Calculated properties

## CuLuO3 [#62]
r2SCAN+U results
calculated band gap volume deformation potential: 0.18 eV
dE_g/dP: -1.2 meV per GPa
calculated derivative of the smallest direct bandgap with respect to ln V: -1.00 eV

## Cd2MgS3 [#36]
r2SCAN+rVV10 results
calculated band gap volume deformation potential: -3.25 eV
dE_g/dP: 52.3 meV per GPa
calculated derivative of the smallest direct bandgap with respect to ln V: -3.25 eV